DFT results

compound  space group  system  method  result
monoclinic Al<sub>5</sub>Co  P2/m  (001) facet, 13.0 Å slab  PBEsol  mean nearest-neighbor separation 2.573 Å; slab thickness between the outermost nuclei 11.25 Å; shortest interatomic contact 2.516 Å
monoclinic W<sub>2</sub>Ti  C2/m  (001) facet, 9.0 Å slab  PBE  mean nearest-neighbor separation 2.661 Å; slab thickness between the outermost nuclei 8.051 Å; shortest interatomic contact 2.625 Å
MgBi2TiO6  R-3  (11-20) surface, 11.3 Å film  PBEsol  mean nearest-neighbor separation 2.012 Å; slab thickness between the outermost nuclei 10.44 Å; shortest interatomic contact 1.778 Å
Si5CGe4  Imm2  (100) surface, 3.7 Å film  PBEsol  mean nearest-neighbor separation 2.144 Å; slab thickness between the outermost nuclei 2.751 Å; shortest interatomic contact 1.802 Å
α-ThSi2-type LaSi2  I41/amd  (100) surface, 8.7 Å film  PBE  mean nearest-neighbor separation 2.597 Å; slab thickness between the outermost nuclei 6.479 Å; shortest interatomic contact 2.332 Å
Ta2GaC MAX phase  P63/mmc  (10-10) surface, 13.4 Å film  PBEsol  mean nearest-neighbor separation 2.299 Å; slab thickness between the outermost nuclei 12.23 Å; shortest interatomic contact 2.115 Å
4H-NbSe<sub>2</sub>  -  ultrathin sheet, 4 ML  PBE+D3(BJ)  mean nearest-neighbor separation 2.592 Å; out-of-plane distance between the outermost atoms 21.95 Å; average spacing between neighboring layers 6.189 Å
Heusler AlCu<sub>2</sub>Zr  Fm-3m  (110) facet, 4.4 Å slab  PBEsol  mean nearest-neighbor separation 2.635 Å; slab thickness between the outermost nuclei 2.715 Å; shortest interatomic contact 2.597 Å
D019 Fe3Ga  P63/mmc  (0001) surface, 8.2 Å film  PBEsol  mean nearest-neighbor separation 2.469 Å; slab thickness between the outermost nuclei 6.617 Å; shortest interatomic contact 2.437 Å
orthorhombic YbSi  Cmcm  (001) facet, 11.5 Å slab  r2SCAN  mean nearest-neighbor separation 2.717 Å; slab thickness between the outermost nuclei 10.14 Å; shortest interatomic contact 2.357 Å
PtSnNbSe<sub>2</sub>S<sub>4</sub>  -  ultrathin sheet  PBEsol  mean nearest-neighbor separation 2.469 Å; out-of-plane distance between the outermost atoms 3.421 Å; a-axis lattice constant 3.534 Å; lattice constant b 18.10 Å; average distance from S to its 3 nearest neighbors 2.487 Å; average distance from Se to its 3 nearest neighbors 2.600 Å
rhombohedral Cd<sub>5</sub>STe<sub>4</sub>  R3m  (11-20) facet, 9.2 Å slab  PBE  mean nearest-neighbor separation 2.726 Å; slab thickness between the outermost nuclei 7.592 Å; shortest interatomic contact 2.500 Å
FeCo  -  slab cut parallel to the (010) plane, film thickness ~10 Å, {110}-oriented with respect to the parent cubic axes, Ti in place of the outermost Fe  PBE  mean nearest-neighbor separation 2.428 Å; out-of-plane distance between the outermost atoms 8.586 Å; substituent–host nearest-neighbor distance in the film 2.476 Å
WC-type TaC  P-6m2  (11-20) surface, 7.6 Å film  PBEsol  mean nearest-neighbor separation 2.140 Å; slab thickness between the outermost nuclei 5.812 Å; shortest interatomic contact 2.038 Å
Pd  -  (111) facet, 13.7 Å slab  PBE  mean nearest-neighbor separation 2.783 Å; slab thickness between the outermost nuclei 11.39 Å; shortest interatomic contact 2.782 Å
MnCo  Pm-3m  (110) surface, 6.0 Å film  PBEsol  mean nearest-neighbor separation 2.379 Å; slab thickness between the outermost nuclei 4.043 Å; shortest interatomic contact 2.322 Å
trigonal B<sub>2</sub>CTe  P3m1  ultrathin sheet, 2 ML  rev-vdW-DF2  mean nearest-neighbor separation 1.801 Å; out-of-plane distance between the outermost atoms 9.483 Å; average spacing between neighboring layers 6.319 Å
rutile GeO2  P42/mnm  (110) surface, 15.7 Å film  PBEsol  mean nearest-neighbor separation 1.860 Å; slab thickness between the outermost nuclei 15.06 Å; shortest interatomic contact 1.802 Å
AgIn  -  (100) film, about 7 Å thick (on the ordered crystal's own axes), with Sn for the outermost In  PBEsol  mean nearest-neighbor separation 2.877 Å; out-of-plane distance between the outermost atoms 5.150 Å; substituent–host nearest-neighbor distance in the film 2.938 Å
hexagonal NbZrN<sub>2</sub>  P-6m2  (11-20) facet, 4.6 Å slab  PBE  mean nearest-neighbor separation 2.046 Å; slab thickness between the outermost nuclei 3.005 Å; shortest interatomic contact 1.982 Å
trigonal Cd<sub>2</sub>AsI  P3m1  ultrathin sheet, 1L  PBE+D3(BJ)  mean nearest-neighbor separation 2.690 Å; out-of-plane distance between the outermost atoms 4.125 Å; a-axis lattice constant 4.499 Å
monoclinic NbAs<sub>2</sub>  C2/m  (010) facet, 5.1 Å slab  PBE  mean nearest-neighbor separation 2.606 Å; slab thickness between the outermost nuclei 3.611 Å; shortest interatomic contact 2.536 Å
tetragonal TiWO<sub>4</sub>  I-4m2  (100) facet, 5.9 Å slab  PBE  mean nearest-neighbor separation 1.871 Å; slab thickness between the outermost nuclei 5.938 Å; shortest interatomic contact 1.708 Å
tetragonal RbCs<sub>2</sub>I<sub>3</sub>  I4/mmm  (110) facet, 7.5 Å slab  PBEsol  mean nearest-neighbor separation 3.675 Å; slab thickness between the outermost nuclei 3.773 Å; shortest interatomic contact 3.580 Å
anti-rutile Ti<sub>2</sub>N  -  (100) facet, 12.4 Å slab  PBE  mean nearest-neighbor separation 2.059 Å; slab thickness between the outermost nuclei 11.38 Å; shortest interatomic contact 1.979 Å
RbLaCl4  R-3m  (11-20) surface, 5.1 Å film  PBE  mean nearest-neighbor separation 2.847 Å; slab thickness between the outermost nuclei 3.431 Å; shortest interatomic contact 2.737 Å
3R delafossite CuYO<sub>2</sub>  -  (11-20) facet, 3.5 Å slab  PBEsol  mean nearest-neighbor separation 1.869 Å; slab thickness between the outermost nuclei 1.870 Å; shortest interatomic contact 1.789 Å
Ba2N  R-3m  (11-20) surface, 5.9 Å film  PBEsol  mean nearest-neighbor separation 2.488 Å; slab thickness between the outermost nuclei 4.169 Å; shortest interatomic contact 2.420 Å
WGeSi  -  slab cut parallel to the (001) plane, thickness ≈ 12 Å, indexed as {101} in the underlying tetragonal cell, Ti substituted for the outermost Ge  PBEsol  mean nearest-neighbor separation 2.605 Å; out-of-plane distance between the outermost atoms 11.20 Å; substituent–host nearest-neighbor distance in the film 2.662 Å
CoAl3  P4/mmm  (110) surface, 7.8 Å film  PBE  mean nearest-neighbor separation 2.521 Å; slab thickness between the outermost nuclei 6.076 Å; shortest interatomic contact 2.402 Å
D03 LaMg<sub>3</sub>  -  (110) facet, 10.5 Å slab  PBEsol  mean nearest-neighbor separation 3.205 Å; slab thickness between the outermost nuclei 8.482 Å; shortest interatomic contact 3.173 Å
rhombohedral BiSbSTe<sub>2</sub>  R3m  ultrathin sheet, 2 ML  PBE+D3(BJ)  mean nearest-neighbor separation 2.928 Å; out-of-plane distance between the outermost atoms 16.98 Å; average spacing between neighboring layers 9.748 Å